DFT results

DFT (PBEsol) predicts that a (101)-oriented tetragonal Mn3B2 surface (P4/mbm) (5.1 Å thick) has a surface energy of 3.53 J/m². HSE03 gives a neutral scandium-on-cobalt antisite (Sc_Co) in tetragonal Sc2CoGa (P4/mmm) (cell size N_atoms = 32) a density of states within about 0.4 eV of the Fermi level of 0.443 states/eV per atom, a spin polarisation near the Fermi level of 12.47 %, a net spin moment of the cell of 6.54 μB and a largest spin moment on one atom of 1.785 μB. HSE06 hybrid DFT predicts that a (010)-oriented monoclinic RbCl2F surface (Cm) (9.2 Å thick) has an ionization potential of 7.23 eV. HISS gives a sheet of monoclinic ordered GaSe0.5S0.5 (P2/m) (1-layer) a calculated band gap of 3.45 eV. r2SCAN meta-GGA predicts that a neutral Co vacancy in W6IrCo (Pm-3) (32-atom cell) has a density of states within about 0.4 eV of the Fermi level of 0.909 states/eV per atom, a spin polarisation near the Fermi level of -1.26 %, a net spin moment of the cell of 8.086 μB and a largest spin moment on one atom of 1.744 μB. HSE06 hybrid DFT gives a (010)-oriented monoclinic K2HgTe2 surface (C2/m) (10.6 Å thick) a mean distance to the nearest neighbour of 2.982 Å, a distance between the film's outermost nuclei of 7.255 Å and a shortest distance between two atoms of 2.609 Å. SevenNet-0 (machine-learned potential) predicts that Ni12ZnSb3 (P4/mmm) has a shear modulus (Hill average) of 49.23 GPa, a Young's modulus (Hill average) of 135.5 GPa, an elastic constant C11 of 236.3 GPa, an elastic constant C12 of 152.7 GPa, an elastic constant C13 of 158.4 GPa and an elastic constant C33 of 234.3 GPa. MACE-MPA-0 (machine-learned potential) predicts that tetragonal CaCdO2 (P4/mmm) has a volume of 14.6 Å³ per atom. HSE06 hybrid DFT predicts that the (110) surface of ZrPd5In4 (P4/mmm) (4.7 Å film) has a calculated band gap of 0.00 eV. HSE06 hybrid DFT predicts that a neutral vacancy on the tellurium sublattice (V_Te) (site 2 of 2) in monoclinic ordered CdSe0.5Te0.5 (Cm) (cell size N_atoms = 32) has a calculated widest gap near the Fermi level of 1.387 eV and a calculated gap between filled and empty levels of 1.387 eV. HSE06 hybrid DFT predicts that a (11-20)-oriented rhombohedral ordered Hg0.2Zn0.8S0.6Te0.4 surface (R3m) (6.1 Å thick) has a calculated band gap of 2.57 eV. HLE16 predicts that the (11-20) surface of RbGeVCl6 (P312) (13.0 Å film) has a largest spin moment on one atom of 2.471 μB. r2SCAN meta-GGA gives calcium-site magnesium (Mg_Ca) (site 1 of 2) in rhombohedral NaCa2AgBr6 (R3) (1-in-6 replacement) a calculated widest gap near the Fermi level of 3.756 eV and a calculated gap between filled and empty levels of 3.756 eV. mBEEF predicts that L12 TaCo3 (Pm-3m) has a density of states within about 0.4 eV of the Fermi level of 0.694 states/eV per atom. BEEF-vdW predicts that the neutral carbon interstitial (C_i) in tetragonal MgPd2Cu (P4/mmm) (32 atoms per supercell, pure elements as reference) (remark: doubtful: it includes the strain energy of another functional's geometry) has a formation energy of 2.54 eV. DFT (PBEsol) predicts that a (010)-oriented monoclinic SrLaCuSe3 surface (P21/m) (4.1 Å thick) has a surface energy of 0.57 J/m². DFT (PBEsol) gives orthorhombic Ag3VTe4 (Pmn21) a calculated gap between filled and empty levels of 0.055 eV. r2SCAN+D3(BJ) predicts that silicon-site iridium (Ir_Si) in CdI2-type silicon disulfide (1-in-9 replacement) has a lattice constant a of 3.307 Å and a mean distance from the doped site to its 6 nearest neighbours of 2.341 Å. PET-MAD-S 1.6 (machine-learned potential) gives tetragonal ordered Mg2Hf0.25Zr0.75Pb (I4/mmm) a formation energy of -0.15 eV per atom. DFT (PBEsol) predicts that Rb2RuCl5Br (I4mm) has a volume of 27.1 Å³ per atom. r2SCAN+D3(BJ) gives SrHOI (Pnma) a volume of 21.8 Å³ per atom. HSE06 hybrid DFT gives selenium-site bromine (Br_Se) (site 6 of 8) in monoclinic ordered Hf0.5Zr0.5TaSe4 (Cm) (1-in-16 replacement) (remark: doubtful: it includes the strain energy of another functional's geometry) a substitution energy of -0.23 eV. DFT (PBEsol) gives monoclinic ordered Sn0.25Si0.75Se2 (C2) a transverse speed of sound in a polycrystal of 1.691 km/s and an elastic Debye temperature of 186.4 K. PET-OMat-S (machine-learned potential) gives triclinic Ir2Rh3Ni2 (P-1) a volume of 13.3 Å³ per atom.